Computed values

Calculations on H solute atom in the [001]-tilt Σ5 (210) symmetric grain boundary of bcc W (solute concentration at the boundary of 1 atom/0.90 nm²) with r²SCAN (remark: only its sign was checked against measurements) yield a solute-induced change in the work of separation per solute atom in the Rice-Wang model, solute staying where cleavage leaves it (negative = embrittling) of -0.68 eV and a ΔW_sep (solute at its as-cleaved surface site) of -0.12 J/m^2. Calculations on GaMe3 adsorbed on bare anatase TiO2(101) (adsorbed without dissociation, 0.86/nm²) with HSE06-D3//r2SCAN+rVV10 (remark: not checked against measurements) yield an adsorption energy (negative if bound) of -1.21 eV. Calculations on an isolated system of one neutral potassium atom and one neutral calcium atom (most stable electronic state found) with scalar-relativistic r2SCAN yield an excitation energy from the lowest to the next electron configuration found at 0.9 Å of 0.79 eV, an excitation energy from the lowest to the next electron configuration found at 1 Å of 0.08 eV, an excitation energy from the lowest to the next electron configuration found at 1.1 Å of 0.17 eV, an excitation energy from the lowest to the next electron configuration found at 1.2 Å of 0.04 eV, an excitation energy from the lowest to the next electron configuration found at 1.3 Å of 0.14 eV and an excitation energy from the lowest to the next electron configuration found at 1.4 Å of 0.21 eV. Calculations on the reaction Rh(Me-amd)(CO)* → Rh(CO)* + Me-amd* on Rh(111) (Me-amd: N,N'-dimethylacetamidinate) with rev-vdW-DF2 (remark: this method missed its lab check) yield a forward activation barrier from the adsorbed reactant of 0.59 eV. With r2SCAN on r2SCAN+rVV10 geometries, we obtain for the reaction Si-O + HBr → Si-Br + H-O of one molecule with one Si-O bond in bridged organosilica glass (SiCOH) with 25% CH₂ and 75% O bridges (simulated as Si₃₂C₁₆O₄₈H₃₂) (lowest located in a site search for this bond type) (remark: barely checked against measurements; the glass is a bond-switching model; probably about 0.2 eV too low, to judge by coupled cluster on molecules; the attacked bond doesn't fully break) a transition-state energy relative to the gas-phase molecule and pristine glass of 1.12 eV. With optB88-vdW//r2SCAN+rVV10, we obtain for the reaction O-H* + SnCl4 → O-SnCl3* + HCl on methylated amorphous SiO2 (a model of SiOCH), with 2.8 Si-CH3 and 1.4 OH per nm² (1.45 nm² cell) (remark: r2SCAN+rVV10 missed its lab check on barriers; one patch of a glass that a learned potential made; the slab may have a lower form) a ΔE‡ (from the adsorbed state) of 0.77 eV and an apparent barrier (transition state vs. separated reactants) of 0.11 eV. With DD-PBE0, we obtain for interstitial O in amorphous In-Ga-Zn oxide (In:Ga:Zn = 3:1:1) (at a site where it rests at charge 0 as a peroxide ion, with O bonded to In at 2.16 Å, In at 2.19 Å, and O bonded to In at 2.16 Å, In at 2.19 Å, Zn at 2.48 Å) (remark: a learned potential made the glass; not checked against measurements, and a related check on crystals missed; a single hole may be bound too weakly; one site in one model) an effective U of the defect of -0.15 eV. With RPBE, we obtain for tetragonal ordered PtCd₀.₅Zn₀.₅ (P4/mmm) (remark: not checked against measurements) a ballistic conductance per unit area across the (001) plane of 0.713 ×10¹⁵ S/m², a ballistic conductance per unit area across the (100) plane of 0.618 ×10¹⁵ S/m², a ballistic conductance per unit area across the (110) plane of 0.557 ×10¹⁵ S/m², a ballistic conductance per unit area across the (101) plane of 0.603 ×10¹⁵ S/m², a ballistic conductance per unit area across the (111) plane of 0.577 ×10¹⁵ S/m² and a direction-averaged specific Sharvin conductance of 0.620 ×10¹⁵ S/m². With B2GP-PLYP-D3(BJ)//ωB97X-D3(BJ), we obtain for LaCl₂(OH₂)⁻ formation by electron attachment to gas-phase LaCl₃(OH₂) with loss of a neutral chlorine atom (remark: not checked against measurements) a thermochemical onset at 0 K of 4.52 eV. With ωB97M-V//ωB97X-D3(BJ), we obtain for the gas-phase dissociation AsBr2⁻ → AsBr + Br⁻ (remark: not checked against measurements; a ground state's spin is unsure) a D(0 K) of 1.19 eV. With ωB97X-D3(BJ), we obtain for gaseous MoBr5 (name: molybdenum pentabromide) a shortest distance from the central molybdenum atom to a ligand bromine atom of 2.305 Å, a longest Mo–Br distance from the central atom to a ligand of 2.403 Å, a minimum Br-Mo-Br angle of 85 degrees and a largest ∠Br–Mo–Br of 148 degrees. Calculations on the gas-phase dissociation SiPh(OMe)3 → SiPh(OMe)2 + OCH3 with ωB97M-V//ωB97X-D3(BJ) (remark: not checked against measurements) yield a dissociation energy at 0 K of 5.29 eV. With HSE06 on r2SCAN geometries, we obtain for InP (space group F-43m) doped with Sn to 1.2×10²¹ cm⁻³ (6.25% substitution of In) (periodically repeated neutral impurity, at the pure host's r2SCAN+rVV10 lattice constants, SOC not included) (remark: this method missed its lab check) a Moss–Burstein shift from rigid-band filling of the pure host to the same electron concentration of 1.220 eV, a m*_opt (undoped host, rigid bands, same electron concentration) of 0.293 m_e and an unscreened plasma frequency ħω_p (rigid-band model of the undoped host, same electron density) of 2.40 eV. Calculations on the reaction F* + H* → HF(g) (recombinative desorption) at two neighbouring atoms of a step's edge (C-F and C-H) on otherwise hydrogen-terminated 4H-SiC(0001) surface with steps one bilayer high (surface supercell of 2.62 nm²) with rev-vdW-DF2//r2SCAN+rVV10 (remark: r2SCAN+rVV10 missed its lab check on barriers; a higher saddle may lie on the way; a spin crossing wasn't calculated; other bonds change too; the surface rearranged as it relaxed) yield an E_a of 3.04 eV. Calculations on SiFI⁻ formation by electron attachment to gas-phase SiFBrI with loss of a neutral bromine atom with ωB97M-V//ωB97X-D3(BJ) (remark: not checked against measurements) yield a thermochemical onset at 0 K of 0.88 eV. With transition-state theory on rev-vdW-DF2//r2SCAN+rVV10, we obtain for the reaction SiH4(g) → SiH3* + H* (dissociative adsorption) at the two atoms of one dimer (bare Si and bare Si) on clean Si0.75Ge0.25(001)-2×1 (2.41 nm² cell) (remark: r2SCAN+rVV10 missed its lab check on barriers; one random arrangement of the alloy) a log₁₀ of the rate of crossing the barrier from the gas, per free site, in s⁻¹, at p = 1 Torr and T = 400 °C of 2.4, a log₁₀ of the rate of crossing the barrier from the gas, per free site, in s⁻¹, at p = 1 Torr and T = 600 °C of 2.6, a log₁₀ of the rate of crossing the barrier from the gas, per free site, in s⁻¹, at p = 1 Torr and T = 800 °C of 2.7, a log₁₀ of the rate of crossing the barrier from the gas, per free site, in s⁻¹, at p = 1 Torr and T = 1000 °C of 2.8, a log10 k (s⁻¹) for barrier crossing from the adsorbed state, 400 °C of 9.6 and a log10 k (s⁻¹) for barrier crossing from the adsorbed state, 600 °C of 10.1. Calculations on a C DB (three Si back bonds) with the DB atom replaced by N near the interface of SiO₂ on the (0001) and (000-1) faces of 4H-SiC (at a depth of 1.0 Å in 4H-SiC, measured from interface 2 between its C face (000-1) and SiO₂) with HSE06 (remark: one site in one model; shallow levels aren't counted) yield a lowest-energy charge state throughout the 4H-SiC gap of 0.00 e. With r2SCAN+rVV10, we obtain for HfCl₄ adsorbed on θ-TaN(0001) whose next N layer is fully replaced by NH (adsorbed without dissociation, 1.12/nm²) (remark: an idealized termination) a distortion energy of the surface on adsorption of 1.07 eV, a deformation energy of the adsorbate of 3.30 eV, an interaction energy between the distorted adsorbate and distorted surface of -5.89 eV, a nonlocal vdW term of the adsorption energy of -0.73 eV, an adsorption-induced change in zero-point energy of 0.02 eV and a highest harmonic wavenumber of the adsorbate of 307 1/cm. With LAK on r2SCAN geometries, we obtain for an In atom (bonded to 6 O; 2.88 Å from the defect) at interstitial H (charge -1; as a hydroxyl; nearest metals In at 2.7 Å, In at 2.7 Å, In at 2.7 Å, In at 2.8 Å and In at 2.9 Å) in amorphous In-Ga oxide (In:Ga = 3:1) (remark: such values missed their lab check, which had only other elements; a learned potential made the glass; it may ionize in a larger cell; metals trap two of the electrons, and in HSE06 such forms are almost never as stable as charge +1) a nuclear quadrupole interaction constant C_Q(¹¹⁵In) of 153 MHz. Calculations on a Ga atom (bonded to 5 O; 3.40 Å from the defect) at interstitial H (charge -1; as H on metal; nearest metals Zn at 1.6 Å, Ga at 2.4 Å, Zn at 2.8 Å, Zn at 2.9 Å and Zn at 3.0 Å) in amorphous In-Ga-Zn oxide (In:Ga:Zn = 1:3:6) with r²SCAN (remark: such values missed their lab check; a learned potential made the glass; usually not the lowest form at this charge) yield a ⁷¹Ga quadrupole coupling C_Q (eQV_zz/h) of 18.7 MHz and an asymmetry parameter η of the electric field gradient tensor of 0.34. Calculations on Ru incorporated on the Hf sublattice in m-hafnium oxide (charge +1, spin 3/2, about C1 symmetry, nucleus: O with 1 Ru at 2.06 Å and 3 Hf at 2.18 to 2.31 Å, 2.06 Å from the atom with the most spin) with PBEsol on HSE06 geometries yield an isotropic hyperfine parameter a for ¹⁷O of -3.33 MHz, an axial component of the ¹⁷O hyperfine tensor, (A∥ − A_iso)/2 of 2.66 MHz, an e²qQ/h for ¹⁷O of -3.10 MHz and a ∫(ρ↑ − ρ↓) dV over the atom's Voronoi cell of 0.091 electrons. With ωB97X-D3(BJ), we obtain for gaseous InH(OtBu)⁻ (singlet, anion of: (tert-butoxo)hydridoindium) a central atom–ligand distance d(In–H) of 1.911 Å, an In–O interatomic distance of 2.131 Å and an angle H-In-O of 97 degrees. With RPBE//rev-vdW-DF2, we obtain for Ir(C2H4)2Cp adsorbed on Al/Ir-terminated IrAl(110) (remark: the same calculation in rev-vdW-DF2 missed its lab check) a formation energy (against Ir(C2H4)2Cp(g)) of 0.39 eV and an E_form (ref. Ir(s), CH₄(g), H₂(g)) of 12.08 eV. With PBE0-D3(BJ)/SMD//B3LYP-D4, we obtain for the aqueous cleavage of the Si-O bond of Si(OH)-O at a corner of the prism Si6O9, on the edge between its two triangles, whose other corners bear H (a cluster model of SiO2) by HF2⁻ (3 further explicit waters, etchant at 1 mol/L, an alternative to the lowest path found, associative path) (remark: this method missed its lab check) a Gibbs free energy barrier at 25 °C (largest rise from the reactants or any preceding minimum) of 66.7 kJ/mol. With PBE0-D3(BJ), we obtain for the gas-phase reaction Hf(NEt2)4 + H2O → Hf(NEt2)3(OH) + HNEt2 an absolute value of the TS imaginary frequency of 531 1/cm, an O···H separation in the TS structure for the bond undergoing scission of 1.110 Å, a Hf···N separation in the TS structure for the bond undergoing scission of 2.219 Å, a transition-state N-H bond length (bond being formed) of 1.436 Å and a transition-state Hf-O bond length (bond being formed) of 2.335 Å. With CCSD(T)//ωB97X-D3(BJ), we obtain for the reaction V(SH)₂(g) + e⁻ → V(SH)(g) + SH⁻(g) (remark: not checked against measurements) a thermochemical onset at 0 K of 1.31 eV. With r2SCAN+rVV10, we obtain for single W adatom on a free-standing pristine 1T-HfSe₂ monolayer (remark: this method missed its lab check; may not be converged) a maximum binding energy over all sites, relative to the free atom (positive = bound) of 4.02 eV, a relative energy of the permeation transition state (reference: isolated atom) of -2.35 eV, an energy at the most stable site relative to bulk W of 4.34 eV and an E_f of the penetration transition state (μ_W = bulk W) of 6.01 eV. Calculations on the W(C₆H₆)(CO)⁻ + CO dissociation channel of gas-phase W(C₆H₆)(CO)₂⁻ with ωB97M-V//ωB97X-D3(BJ) (remark: not checked against measurements; a ground state's spin is unsure) yield a D(0 K) of 2.77 eV. Calculations on tetragonal Ru₂Al₃ (I4/mmm) with LAK (remark: not checked against measurements) yield an a-axis ρ₀λ figure of merit in the constant-mean-free-path approximation of 13.9 ×10⁻¹⁶ Ω m², a ρλ along the c axis at constant λ of 31.8 ×10⁻¹⁶ Ω m² and a direction-averaged ρ₀λ product (constant mean free path approximation) of 17.1 ×10⁻¹⁶ Ω m². With RPBE on r2SCAN geometries, we obtain for vacancy-mediated Au diffusion in cubic titanium nitride (Fm-3m) (N-site substitutional–vacancy pair, vacancy also on the N site) (remark: not checked against measurements; activation energies built on it missed their lab check) an E_m (3D) of 3.09 eV and a maximum saddle-point energy of the dopant-moving jumps, with the lowest dopant–vacancy pair as zero of 2.05 eV. With ωB97M-V/SMD//B3LYP-D4, we obtain for the aqueous cleavage of the Ge-Ge bond of Ge(GeH3)3-GeH3 (a cluster model of germanium) by HF (3 further explicit waters, etchant at 1 mol/L, direct path with no adduct) (remark: this method missed its lab check; the change with temperature is unreliable; ωB97M-V's barriers for Ge and SiGe are far above those from measured etch rates) a Gibbs free energy barrier at 80 °C (largest rise from the reactants or any preceding minimum) of 184.6 kJ/mol and a base-10 logarithm of the per-bond Eyring rate in s⁻¹ at 80 °C and an etchant concentration of 1 mol L⁻¹ of -14.4. Calculations on the reaction MoO(CH3)Cl2* → MoOCl2* + CH3* on Mo(110) with harmonic transition-state theory on RPBE//rev-vdW-DF2 (remark: a bond is so stretched that an adsorbate may be little more than its pieces; the barrier may be far too high, as the path may not begin at the reactant's lowest pose; further bonds break past the saddle) yield a base-10 logarithm of the forward reaction rate constant in s⁻¹ at 200 °C of 6.0, a base-10 logarithm of the forward reaction rate constant in s⁻¹ at 300 °C of 7.1 and a base-10 logarithm of the forward reaction rate constant in s⁻¹ at 400 °C of 7.9.